At the r²SCAN level, Pb2NdAl3O8 (Pn-3m) shows an electronic dielectric constant of 3.63, an ionic dielectric constant of 10.2, a n of 1.91, a birefringence Δn of 0.000, a sub-bandgap reflectance of 0.097 and an electronic dipole polarizability of 24.3 Å³ per formula unit.